With HSE06-D3(BJ)//r²SCAN+rVV10, we obtain for the etch step (*O)3SiCl + HCl(g) → (*O)2SiCl2 + *OH (HCl breaking the Si-O back bond) on α-cristobalite SiO2(101) surface with a coverage of 4.9 Cl/nm² (1.63 nm² cell) (remark: not checked against measurements) an adsorption energy E_ads before reaction (negative = exothermic) of -0.19 eV, a reaction energy from separated reactants to product of 0.83 eV and a reaction energy ΔE at the best site identified (product minus isolated reactants) of 0.25 eV.